Simulation summary

| Compound | Functional | Remark | Energy difference between substitutional Ni and the most stable state of Ni there [eV] | Relative energy of the substitutional Ni–vacancy pair on Ru sites, referenced to the most stable Ni state there [eV] | ΔE of the Ni interstitial or interstitialcy vs. the most stable Ni configuration there [eV] |
|---|---|---|---|---|---|
| Ni diffusing along the (10-12)[1-210] STGB of hcp Ru | r²SCAN | this method missed its lab check | 0.00 | 1.40 | 3.16 |